Calculated properties

crystal	case	functional	remark	result
2H-aluminum nitride	Sb_N defect, charge +2, spin 1, about Cs symmetry, nucleus: Al with 3 N at 1.83 to 1.86 Å and 1 Sb at 2.48 Å, 2.48 Å from the atom with the most spin, mean of 2 alike	PBEsol on HSE06 geometries	-	quadrupole coupling eQVzz/h of ²⁷Al 15.7 MHz; net spin on the atom (in its Voronoi cell) 0.092 electrons
gaseous InMeF	name: fluoro(methyl)indium	binary-encounter-Bethe (BEB) theory on G0W0 levels//ωB97X-D3(BJ)	not checked against measurements	electron energy at the peak of the ionization cross section 86 eV